First-principles data

DD-PBE0 on HSE06 geometries run on monoclinic HfO2 (P21/c), S on O's site next to Ti on Hf's site, charge -1, spin 1/2, on the O site with 3 Hf at a mean 2.08 Å, about C1 symmetry, nucleus: O with 3 Hf at 2.04 to 2.12 Å, 2.97 Å from the atom with the most spin finished: isotropic ¹⁷O hyperfine constant A_iso = -6.62 MHz, anisotropic ¹⁷O hyperfine coupling constant b (A∥ = a + 2b) = -1.52 MHz, e²qQ/h for ¹⁷O = 2.58 MHz, ∫(ρ↑ − ρ↓) dV over the atom's Voronoi cell = 0.012 electrons